{"formula": "monoclinic Cs4FeO4", "sg": "P2_1/c, monoclinic", "xc": "r²SCAN+U", "computed minimum direct band gap [eV]": 1.11}